Calculated properties

Ba2ZnN2 in I4/mmm, N_Zn
functional: hybrid DFT (HSE06)
transition level above valence band (+3/+1): 0.78 eV
transition level below conduction band (+3/+1): 0.49 eV

Ga2GeO5 in Cmcm, Al_Ge
functional: r²SCAN with HSE06 band edges
remark: further charges may be stable
transition level above valence band (0/-1): 1.38 eV
transition level below conduction band (0/-1): 3.17 eV

ordered Ba0.8Sr0.2O in I4/m, Pr_Sr
functional: r²SCAN with HSE06 band edges
remark: 4f levels left out
transition level above valence band (+1/0): 3.49 eV
transition level below conduction band (+1/0): 0.00 eV

Sr2BN2F in Pnma, Va_Sr, Wyckoff 4c, x = 0.18, y = 0.25, z = 0.52
functional: hybrid DFT (HSE06)
transition level above valence band (-1/-2): 0.65 eV
transition level below conduction band (-1/-2): 3.09 eV

ordered CdSe0.25S0.75 in Pmn2_1, H_i
functional: r²SCAN+rVV10 with HSE06 band edges
transition level above valence band (+1/-1): 1.81 eV
transition level below conduction band (+1/-1): 0.24 eV

CsNbB2O6 in Pmn2_1, Va_O, Wyck. 2a, frac. coords. 0 0.94 0.39
functional: r²SCAN with HSE06 band edges
remark: further charges may be stable
transition level above valence band (+2/+1): 3.49 eV
transition level below conduction band (+2/+1): 1.33 eV

ScSiSe3 in R-3, I_Se
functional: hybrid DFT (HSE06)
transition level above valence band (+1/0): 1.92 eV
transition level below conduction band (+1/0): 0.11 eV

corundum-type Mg4Ta2O9 in P-3c1, interstitial O
functional: hybrid DFT (HSE06)
transition level above valence band (0/-2): 3.17 eV
transition level below conduction band (0/-2): 2.87 eV

pyrite-type MgSe2 in Pa-3, H_i
functional: r²SCAN with HSE06 band edges
remark: further charges may be stable
transition level above valence band (+1/-1): 1.09 eV
transition level below conduction band (+1/-1): 1.55 eV

AgHg2BS4 in Pmn2_1, Va_B
functional: r²SCAN with HSE06 band edges
remark: further charges may be stable
transition level above valence band (+1/-1): 0.98 eV
transition level below conduction band (+1/-1): 0.66 eV
transition level above valence band (-1/-3): 1.32 eV
transition level below conduction band (-1/-3): 0.32 eV

10H-SiC in P3m1, H_i
functional: r²SCAN with HSE06 band edges
transition level above valence band (+1/-1): 1.85 eV
transition level below conduction band (+1/-1): 1.05 eV

Ba4PtTi2O10 in Cmce, Pt on Ba's site, site 8f at 0 0.23 0.1
functional: hybrid DFT (HSE06)
transition level above valence band (+1/0): 0.90 eV
transition level below conduction band (+1/0): 2.80 eV
transition level above valence band (0/-2): 2.25 eV
transition level below conduction band (0/-2): 1.45 eV